Simulation summary

Crystal & Space group & Functional & Mixing energy relative to InGa3O6 and InAl3O6 in the Cm structure [meV per atom] \\
\hline
Al2GaInO6 & Cm, no. 8 & MACE-MPA-0+D3(BJ) (machine-learned potential) & -0.250 \\